First-principles data

MACE-MPA-0 (machine-learned potential) predicts that Al1 In3 N2 Sb2 [#6] has an E_form of -0.13 eV/atom.

HSE06 gives Mo5 Ti3 [#69] an E_form of -0.05 eV/atom.

PBEsol gives In4 Ni1 Pd1 [#123] an E_form of -0.28 eV/atom.

r2SCAN+SOC gives Ca1 S1 Sc1 Se1 [#160] an E_form of -2.15 eV/atom.

PBEsol predicts that Be1 Hg1 S2 [#160] has an E_form of -0.49 eV/atom.

r2SCAN+rVV10 predicts that Cd1 La4 Ni1 O4 [#65] has an E_form of -2.42 eV/atom.

optB88-vdW gives Ge1 Sn1 [#44] (remark: doubtful: it includes the strain energy of another functional's geometry) an E_form of 0.04 eV/atom.

PBEsol gives Al1 Na1 O6 Pb1 Sn1 [#146] an E_form of -1.81 eV/atom.